First-principles data

Mg2Zn3O5 (Cm), +1% uniaxial strain along [100]; LDA; maximum distance from Zn to its first-shell neighbors: 1.963 Å; mean strain normal to the load axis: -0.308 %
PtPdSi (P4/nmm, no. 129); r2SCAN; calculated band gap: 0.00 eV
CoPtNi (P3m1, no. 156); optB88-vdW (remark: doubtful: it includes the strain energy of another functional's geometry); ΔHf: 0.05 eV/atom
TiTaAl₆ (Cmmm, no. 65), +3% biaxial strain in the (010) plane, other dimensions held; rev-vdW-DF2; mean density of states in a window of roughly ±0.2 eV centred on EF: 0.342 states/eV per atom
Li₄Mn₄PAs₃ (Amm2, no. 38); MACE-MPA-0 (machine-learned potential); lowest optical phonon frequency at Γ (imaginary shown as negative): 100.9 cm-1
CdHgSe₂ (R3m, no. 160); LDA; energy relative to the Pmn21 phase: -0.98 meV per atom
In₂B₃N₃P₂ (Cm, no. 8), at 5 GPa; PBE; cell volume per atom: 11.5 Å3/atom
Sb (elemental antimony) (P4/mmm, no. 123); LDA; mean density of states in a window of roughly ±0.4 eV centred on EF: 0.535 states/eV per atom
body-centered cubic molybdenum; LDA; mean density of states in a window of roughly ±0.2 eV centred on EF: 0.621 states/eV per atom; average band velocity magnitude at EF: 8.072 10⁵ m/s; GH: 129.8 GPa; Young's modulus E in the Hill approximation: 340.1 GPa; elastic stiffness c11: 513.2 GPa; elastic stiffness c12: 189.4 GPa; vs expt.: shear modulus 125 GPa (polycrystal, 293 K), Young's modulus 320 GPa (fiber), C11 441.6 GPa (single crystal), C12 176 GPa (bcc, single crystal, 298 K)
CuPt-ordered Ga2PAs (R3m); r2SCAN+D3(BJ); cell volume per atom: 21.4 Å3/atom
Pt4SiGe3 (Pm); r2SCAN (remark: doubtful: it includes the strain energy of another functional's geometry); ΔHf: -0.53 eV/atom
Cd₂PF (R3̄m, no. 166), at 2.5 GPa; PBEsol; crystal density: 7.260 g cm⁻³; mean NN distance: 2.700 Å; min. F–1NN distance: 2.694 Å; maximum distance from F to its first-shell neighbors: 2.694 Å; relative change in volume ΔV/V0: -10.77 %